- Mo0.75Ge0.25O2 in P42/mnm, no. 136, randomly mixed alloy: r2SCAN+U ΔH_mix 31.2 meV atom⁻¹, interaction parameter of mixing Ω_mix 0.499 eV per shared site, net spin magnetization 0.50 μ_B/atom, density 6.14 g/cm^3, excess volume relative to Vegard's law 0.3 %
- BeGeP2 in I-42d, Ge on P's site: r2SCAN with HSE06 band edges no. of unpaired electrons for defect charge +1 0.00, no. of unpaired electrons for defect charge 0 1, no. of unpaired electrons for defect charge -1 0.00
- CsTi2Cl7(001) in P21/m, no. 11, CsCl3 termination above Ti2Cl, from the bulk band edges: r2SCAN+U+rVV10 electron affinity 4.02 eV
- praseodymium oxytelluride(001) in I4/mmm, no. 139, a half layer of Te termination above Pr: r2SCAN meta-GGA surface energy γ 0.72 J m-2
- (Mg0.619Mn0.381)2Si in Fm-3m, no. 225, randomly mixed alloy: r2SCAN meta-GGA ΔH_mix 49.5 meV atom⁻¹, interaction parameter of mixing Ω_mix 0.315 eV per shared site, density 2.83 g/cm^3, excess volume relative to Vegard's law 1.2 %
- MgSnP2 in I-42d, Al on Sn's site: HSE06 hybrid DFT acceptor level (0/−1) above E_v 0.05 eV, acceptor level (0/−1) below E_c 2.04 eV
- Zn3InGaO6 in R3m, Sn on In's site: DD-RSH-CAM donor level (+1/0) above E_v 4.18 eV, donor level (+1/0) below E_c 0.03 eV
- sodium silicide in C2/c, no. 15, H_i, optimal growth conditions for forming the defect: r2SCAN with HSE06 band edges (remark: further charges may be stable) midgap formation energy 1.13 eV
- disilicon dinitride oxide in Cmc21, no. 36, (H_i–H_i) defect complex: PBE0 (remark: the host may rearrange around H_i–H_i(-2)) E_bind for H_i^-1 + H_i^-1 -> (H_i-H_i)^-2 (positive means attraction) -0.13 eV
- Ga2GeSe in I-42d, (101) surface, ending in half a plane of Ga over Se, from the bulk band edges: HSE06 hybrid DFT electron affinity 3.91 eV
- HfTeSe4 in P2/m: r2SCAN+rVV10 energy per unit area required to peel a layer from the bulk 17.8 meV/Å², energy cost per atom of exfoliating a layer 77 meV atom⁻¹, ionization potential of the 2D sheet 5.80 eV, depth of the monolayer conduction band minimum below the vacuum level 4.57 eV
- Sr3GeO5 in P4/ncc, Li on Sr's site, site 8f at 0.06 0.94 0.25, in the growth that favours it most: r2SCAN with HSE06 band edges (remark: further charges may be stable) defect formation energy ΔH_D,q (q = 0, E_F = E_V) 1.39 eV, defect formation energy ΔH_D,q (q = -1, E_F = E_V) 2.71 eV